Computed values

Within SG4, the (10-11) surface plane of lanthanum yttrium oxide (#148) (9.8 Å film) is found to have an ionization potential of 3.93 eV.
Within HISS, the (010) surface of Ca2CdAsBi (Cmc21) (8.1 Å film) is found to have an ionization potential of 3.35 eV.
Within r2SCAN+D3(BJ)-ATM, the (001) surface plane of Cu2ZrS3 (#12) (12.8 Å film) is found to have an ionization potential of 4.75 eV.
Phosphorus replacing antimony in a sheet of SbBO3 (1 in 6) was studied in DFT (r2SCAN) (remark: doubtful), where its ionization potential equals 6.15 eV.
Within DFT (PBEsol), the (110) surface of Ag2BiSbSe4 (Imma) (8.6 Å film) is found to have an ionization potential of 4.50 eV.
The (100) surface plane of orthorhombic bismuth ferrite (8.3 Å film) was studied in r2SCAN+rVV10 (remark: not the ground state), where its ionization potential equals 5.33 eV.
The (100) surface plane of AgVF6 (#12) (7.8 Å film) was studied in hybrid DFT (HSE06), where its ionization potential equals 8.71 eV.
Within BEEF-vdW, the (100) surface plane of SrCaTi2O6 (#121) (10.8 Å film) is found to have an ionization potential of 6.53 eV.
Within hybrid DFT (HSE06), the (11-20) surface plane of In4P2AsSb (#156) (6.4 Å film) is found to have an ionization potential of 5.48 eV.
Within N12-SX, a sheet of TiSn3S8 (#10) (2 layers) is found to have an ionization potential of 7.01 eV.
Within hybrid DFT (HSE06), the (010) surface plane of Bi2InO4F (#12) (3.4 Å film) is found to have an ionization potential of 7.24 eV.
The (11-20) surface of Mg2Cd2Se3Te (R3m) (4.3 Å film) was studied in hybrid DFT (HSE06), where its ionization potential equals 6.53 eV.
Within DFT (r2SCAN), the (110) surface plane of SrMg2CrN4 (#31) (8.8 Å film) is found to have an ionization potential of 2.85 eV.
Within r2SCAN+rVV10+SOC, the (101) surface of LaNbO4 (I41/a) (9.7 Å film) is found to have an ionization potential of 5.63 eV.
Within hybrid DFT (HSE06), the (010) surface plane of ordered GeS0.5Te0.5 (#11) (10.0 Å film) is found to have an ionization potential of 5.18 eV.
The (110) surface of CdSiSb2 (I-42d) (9.0 Å film) was studied in hybrid DFT (HSE06), where its ionization potential equals 5.03 eV.
The (101) surface plane of Rb2PdBr4Cl2 (#139) (5.9 Å film) was studied in r2SCAN+rVV10, where its ionization potential equals 6.45 eV.
Within hybrid DFT (HSE06), the (010) surface plane of CdZn2STe2 (#44) (12.8 Å film) is found to have an ionization potential of 5.61 eV.
The (11-20) surface plane of Na2LiCoH6 (#164) (10.0 Å film) was studied in DFT (LDA), where its ionization potential equals 4.12 eV.
Within rSCAN, the (100) surface plane of ordered Mg0.2Cd0.8S (#119) (8.2 Å film) is found to have an ionization potential of 6.34 eV.
The (110) surface of Hf2ZrCoCu2Al3 (Amm2) (3.7 Å film) was studied in r2SCAN+rVV10, where its ionization potential equals 4.06 eV.
A sheet of BaPb2C2O6F2 (#166) (2 layers) was studied in HSE12s, where its ionization potential equals 6.09 eV.
A (001) film of CsHg2GaSe4 (about 9 Å thick (on the ordered crystal's own axes), with Cd for the outermost Hg) was studied in HISS, where its ionization potential equals 6.43 eV.
Chlorine replacing bromine in a sheet of ZrS2Br2 (25% Cl) was studied in DFT (PBEsol) (remark: doubtful: the result may have an error that comes from the set-up or the analysis), where its ionization potential equals 6.16 eV.
The (001) surface plane of CsO4Br (#141) (18.5 Å film) was studied in BLYP, where its ionization potential equals 7.13 eV.
Neutral sulfur on the tellurium site in a sheet of Bi2STeI2 (36-atom cell) was studied in hybrid DFT (HSE06) (remark: doubtful), where its ionization potential equals 6.64 eV.
Within DFT (PBEsol), the (010) surface plane of RbC (#62) (9.4 Å film) is found to have an ionization potential of 2.96 eV.
A sheet of ordered GaSe0.5S0.5 (#160) (3 layers) was studied in r2SCAN+D3(BJ) (remark: doubtful), where its ionization potential equals 5.45 eV.
A sheet of chloromagnesite (magnesium chloride) (4 layers) was studied in HLE16, where its ionization potential equals 10.04 eV.
The (010) surface plane of ordered Cs0.4Li0.6Br (#12) (6.5 Å film) was studied in SOGGA, where its ionization potential equals 5.54 eV.
The (001) surface plane of Ca3InN3 (#63) (5.0 Å film) was studied in r2SCAN+rVV10, where its ionization potential equals 3.69 eV.
The (10-11) surface plane of SrRu2O6 (#162) (6.8 Å film) was studied in DFT (PBEsol), where its ionization potential equals 4.67 eV.